Computed values

Calculations on LuPd$_{2}$Si [#62] with r2SCAN meta-GGA yield a magnitude of the Pd quadrupole coupling constant of 87.8 MHz, a highest Pd NQR frequency of 24.6 MHz, an electric field gradient V$_{zz}$ at Si of 1.80 ×10²¹ V/m² and an asymmetry parameter η of the Si EFG tensor of 0.55.
With r2SCAN meta-GGA, we obtain for KSrAsO$_{4}$ [#19] a magnitude of the Sr quadrupole coupling constant of 28.4 MHz, a highest Sr NQR frequency of 4.59 MHz, an electric field gradient V$_{zz}$ at As of -1.83 ×10²¹ V/m², an asymmetry parameter η of the As EFG tensor of 0.26, a magnitude of the As quadrupole coupling constant of 13.7 MHz and a highest As NQR frequency of 6.94 MHz.
With r²SCAN+U, we obtain for Li$_{2}$VSiO$_{5}$ [#129] a magnitude of the V quadrupole coupling constant of 14.4 MHz, a highest V NQR frequency of 3.09 MHz, an electric field gradient V$_{zz}$ at Si of 0.101 ×10²¹ V/m² and an asymmetry parameter η of the Si EFG tensor of 0.02.
With r²SCAN+U, we obtain for AlMoO4 [Cmmm] a magnitude of the Mo quadrupole coupling constant of 1.16 MHz and a highest Mo NQR frequency of 0.348 MHz.
With r2SCAN meta-GGA, we obtain for LaMgIrZn$_{2}$ [#44] a magnitude of the Mg quadrupole coupling constant of 3.73 MHz and a highest Mg NQR frequency of 1.06 MHz.
With r2SCAN meta-GGA, we obtain for Hf$_{2}$PdZn [#123] a magnitude of the Pd quadrupole coupling constant of 107 MHz, a highest Pd NQR frequency of 32.2 MHz, an electric field gradient V$_{zz}$ at Zn of 1.27 ×10²¹ V/m², an asymmetry parameter η of the Zn EFG tensor of 0.00, a magnitude of the Zn quadrupole coupling constant of 3.73 MHz and a highest Zn NQR frequency of 1.12 MHz.
Calculations on CaInGa [#12] with r2SCAN meta-GGA yield a magnitude of the In quadrupole coupling constant of 113 MHz, a highest In NQR frequency of 18.1 MHz, an electric field gradient V$_{zz}$ at Ga of 2.12 ×10²¹ V/m², an asymmetry parameter η of the Ga EFG tensor of 0.24, a magnitude of the Ga quadrupole coupling constant of 8.75 MHz and a highest Ga NQR frequency of 4.42 MHz.
Calculations on CeMoBO$_{6}$ [#14] with r²SCAN+U yield a magnitude of the B quadrupole coupling constant of 2.68 MHz and a highest B NQR frequency of 1.39 MHz.
With r2SCAN meta-GGA, we obtain for TbBi$_{2}$O$_{4}$I [#123] a magnitude of the O quadrupole coupling constant of 4.17 MHz, a highest O NQR frequency of 1.14 MHz, an electric field gradient V$_{zz}$ at I of 13.4 ×10²¹ V/m², an asymmetry parameter η of the I EFG tensor of 0.00, a magnitude of the I quadrupole coupling constant of 223 MHz and a highest I NQR frequency of 66.8 MHz.
With r²SCAN+U, we obtain for CaMg30MnO32 [P4/mmm] a magnitude of the Mn quadrupole coupling constant of 6.21 MHz and a highest Mn NQR frequency of 1.86 MHz.
Calculations on CsNiPdF$_{5}$ [#74] with r²SCAN+U yield a magnitude of the Ni quadrupole coupling constant of 6.06 MHz and a highest Ni NQR frequency of 3.10 MHz.
Calculations on Ba$_{3}$Mg$_{4}$Zn$_{4}$ [#217] with r2SCAN meta-GGA yield a magnitude of the Mg quadrupole coupling constant of 2.16 MHz, a highest Mg NQR frequency of 0.649 MHz, an electric field gradient V$_{zz}$ at Zn of -3.59 ×10²¹ V/m², an asymmetry parameter η of the Zn EFG tensor of 0.00, a magnitude of the Zn quadrupole coupling constant of 10.6 MHz and a highest Zn NQR frequency of 3.18 MHz.
Calculations on SrZnP [#62] with r2SCAN meta-GGA yield a magnitude of the Zn quadrupole coupling constant of 15.6 MHz, a highest Zn NQR frequency of 4.44 MHz, an electric field gradient V$_{zz}$ at P of 5.06 ×10²¹ V/m² and an asymmetry parameter η of the P EFG tensor of 0.09.
With r2SCAN meta-GGA, we obtain for SrRuPdSn$_{2}$ [#129] a magnitude of the Ru quadrupole coupling constant of 60.9 MHz, a highest Ru NQR frequency of 18.3 MHz, an electric field gradient V$_{zz}$ at Pd of -1.65 ×10²¹ V/m², an asymmetry parameter η of the Pd EFG tensor of 0.00, a magnitude of the Pd quadrupole coupling constant of 26.4 MHz and a highest Pd NQR frequency of 7.91 MHz.
With r2SCAN meta-GGA, we obtain for BaSr$_{4}$Cu$_{2}$N$_{4}$ [#130] a magnitude of the Sr quadrupole coupling constant of 72.1 MHz, a highest Sr NQR frequency of 11.8 MHz, an electric field gradient V$_{zz}$ at Cu of -13.0 ×10²¹ V/m², an asymmetry parameter η of the Cu EFG tensor of 0.10, a magnitude of the Cu quadrupole coupling constant of 69.1 MHz and a highest Cu NQR frequency of 34.6 MHz.
With r2SCAN meta-GGA, we obtain for CoNiGa2 [Cmcm] a magnitude of the Ni quadrupole coupling constant of 0.737 MHz, a highest Ni NQR frequency of 0.403 MHz, an electric field gradient V$_{zz}$ at Ga of 0.64 ×10²¹ V/m², an asymmetry parameter η of the Ga EFG tensor of 0.80, a magnitude of the Ga quadrupole coupling constant of 2.65 MHz and a highest Ga NQR frequency of 1.46 MHz.